## KBrF6 in R-3
vdW-DF-C09 results
lowest optical phonon at the zone centre (negative if imaginary): 103.1 cm⁻¹